Computed values

Within DFT (r2SCAN), SmNiB4 [Cmmm, #65] is found to have a shear modulus of 136 GPa and a Young's modulus of 329 GPa. Within DFT (r2SCAN), ZrFe4Zn [F-43m] is found to have a largest atomic moment of 2.49 μB, a magnetisation of 1.18 T, a size of the spin polarisation at Fermi level of 65 % and a lead of parallel spins over the best other order of 67 meV per magnetic atom. Within DFT (r2SCAN), the (11-20) surface of covellite CuS [P63/mmc] is found to have a work function of 5.46 eV. La3Cu3BiSb3 [C2, #5] was studied in DFT (r2SCAN), where its shear modulus equals 48 GPa and its Young's modulus equals 117 GPa. Within HSE06, with r2SCAN's spin-orbit correction, CeMgSbN [P4/nmm, #129] is found to have a calculated band gap in the photodiode of 0.59 eV. Within hybrid DFT (HSE06), MgHf4TiCo5Sb5Te [P3m1, #156] is found to have a calculated least direct gap of 0.86 eV. Rb4Zn6Ga4SnSb12 [I-43m, #217] (temperature: 600, bands: hse06, carriers: holes, doping: 19) was studied in strained cells' levels (r2SCAN, without spin-orbit coupling), where its holes' deformation potential equals 1.0 eV. Within DFT (r2SCAN), the (120) surface of Pt10Zn7Ga3 [Pmm2, #25] is found to have a work function of 4.97 eV. Within DFT (r2SCAN), Ca4HfTi3Si4O20 [P-1, #2] (gap: G0W0, wavelength: 266, thickness: 500) is found to have a calculated Kane energy of the transition across the least direct gap of 0.00 eV. Within DFT (r2SCAN), the (101) surface of Na8Li(CN2)3(N3)3 [P4/mmm] is found to have a surface energy of 0.33 J/m2. CaLa2Si2S2 [R-3m, #166] was studied in DFT (r2SCAN), where its bulk modulus equals 74 GPa. Within DFT (r2SCAN), Mg3PN [R-3c, #167] is found to have a calculated band gap of 2.09 eV.